| Crystal | Symmetry | System | Functional | Result |
|---|---|---|---|---|
| ScInO3 | R3c | at 6 GPa | PBEsol | average electron effective mass 0.40 m_e |
| CaZrO3 | Cm | - | mBJ | calculated E$_g$^dir 4.242 eV |